Compound; Symmetry; Case; Functional; Remark; Result
Y5Ga2Sn; #69; neutral vacancy on the tin sublattice (V_Sn), 32-site supercell; PBEsol; doubtful: it relaxed to a cell whose proportions differ from the given one's by over 8%; density of electronic states g(E) within roughly 0.4 eV on either side of the Fermi level 1.164 states/eV per atom
Ba2ZnNAs; #11; (010) surface plane, t_film = 8.3 Å; PBEsol+D3(BJ); -; ionization potential 2.33 eV